B diffusion along the Σ3(111)[1-10] symmetric tilt GB in fcc Rh by RPBE (remark: the same calculation in r2SCAN missed its lab check) -> relative stability of substitutional B (energy above the lowest-energy B state there) 1.17 eV, excess energy of B on an interstitial site over the most favorable B configuration there 0.00 eV